Computed values

Task: estimate the LAK on r2SCAN geometries result for an O atom (bonded to 1 In, 1 Ga and 1 Zn; 3.38 Å from the defect) at interstitial H (charge +1; as a hydroxyl; nearest metals Ga at 2.3 Å, Zn at 2.6 Å, Zn at 2.7 Å, Ga at 2.9 Å and In at 3.1 Å) in low-density amorphous InGaZnO4 (5.53 g/cm³) (remark: such values missed their lab check; a learned potential made the glass).
Answer: ¹⁷O quadrupole coupling constant (C_Q) 4.11 MHz